DFT-HSE06 run on diamond cubic Si (Fd3̄m, #227), Al-Fe pair (Al_Si–Feᵢ), charge 0, spin 3/2, about Cs symmetry, nucleus: Si with 3 Si at 2.35 to 2.36 Å, 1 Al at 2.49 Å and 1 Fe at 2.68 Å, 2.68 Å from the atom with the most spin finished: net spin on the atom (in its Voronoi cell) = 0.024 electrons, net s spin on the atom (in its PAW sphere) = 0.003 electrons, net p spin on the atom (in its PAW sphere) = 0.010 electrons
DFT-HSE06 run on 4H-SiC (P6₃mc, #186), vacancy-H pair (V_C–Hᵢ), 4H polytype, charge 0, spin 1/2, on the quasi-cubic site of C, about Cs symmetry, nucleus: Si with 1 H at 1.75 Å and 3 C at 1.87 to 1.90 Å, with the most spin finished: net spin on the atom (in its Voronoi cell) = 0.273 electrons, net s spin on the atom (in its PAW sphere) = 0.042 electrons, net p spin on the atom (in its PAW sphere) = 0.135 electrons, net d spin on the atom (in its PAW sphere) = 0.004 electrons
DFT-HSE06 run on monoclinic HfO₂, vacancy on the Hf sublattice, charge -3, spin 1/2, about C1 symmetry, nucleus: Hf with 7 O at 1.95 to 2.28 Å, 4.65 Å from the atom with the most spin (remark: this charge is never the stable one) finished: net spin on the atom (in its Voronoi cell) = 0.000 electrons